Computed values

Within DD-PBE0 on HSE06 geometries, a niobium dopant on a zirconium site paired with a gallium dopant on a zirconium site (NbZr–GaZr) in baddeleyite (zirconium oxide) (charge +1, spin 1/2, about C1 symmetry, nucleus: Zr with 7 O at 2.04 to 2.31 Å, 2.31 Å from the atom with the most spin) (remark: a lower, rearranged state exists; the isotropic part lacks core polarization) is found to have an axial ⁹¹Zr hyperfine coupling b (A∥ = a + 2b) of 0.56 MHz.